Calculated properties

γ-Nb4N3 by r²SCAN => density of electronic states at εF 0.35 per eV per atom
Sc2Ru5AlSi2 [P4/mbm] by r²SCAN => R at λ = 450 nm 46 %, R at λ = 550 nm 46 %, R at λ = 633 nm 43 %, R at λ = 650 nm 43 %